DFT results

| crystal | symmetry | functional | remark | energy relative to the composition-weighted average of BN and AlN in their P-6m2 forms [meV atom⁻¹] |
|---|---|---|---|---|
| orthorhombic AlBN2 | Amm2 | rVV10 | doubtful: the cell and its end members may not have kept one structure | 198.7 |
| hexagonal Al5BN6 | P-62m | r2SCAN+rVV10 | doubtful: it includes the strain energy of another functional's geometry | 135.5 |